First-principles data

Compound  Symmetry  System  Theory  Remark  Result
Ag2 Cu1 O4  P21/c, No. 14  -  r²SCANh  -  theoretical band gap Eg 0.00 eV
Bi1 Nb3 Sb1 Te5  Fmm2, No. 42  (111) face  r²SCAN+rVV10  may be polar  E_surf 1.02 J m⁻²
Al3 N3 O1 Zn1  P3m1, No. 156  -  DFT-r2SCAN  -  volume per atom 10.7 Å³ per atom
orthorhombic CaBr2  -  -  DFT-HSE06  -  theoretical band gap Eg 5.83 eV